Simulation summary

Task: estimate the HSE06 hybrid DFT result for a (101̄0) slab of FeCo₈Ni₃ (P3̄1m, trigonal) (11.1 Å film).
Answer: net moment 1.76 μB/atom

Q: What does PBEsol+SOC give for SrCo2PAs (I4mm)?
A: The net moment is 0.12 μB/atom.